First-principles data

compound, space group, system, functional, energy relative to the unstrained cell [meV/atom], "mean in-plane stress, positive in tension [GPa]"
Ca2Si3O8, C2/m, (001) plane strained biaxially by -1%, PET-OMat-S (machine-learned potential), 1.488, -2.247
Hg3Zn5S5Se3, P3m1, +0.5% biaxial strain in the (0001) plane, r²SCAN, 0.347, 0.543